Calculated properties

r2SCAN + one-dimensional multiphonon theory with HSE06 coupling run on alpha-quartz SiO2 (P3221), Ge on Si's site next to a vacancy of O, net spin 0 μB at charge 0 and 1 μB at charge -1 (remark: the same atoms are lower as another defect; from an extrapolated curve; such values missed their lab check badly, and real capture can be far faster) finished: electron capture cross section by direct multiphonon emission at room temperature for the defect in charge state 0 = 1.7e-18 cm²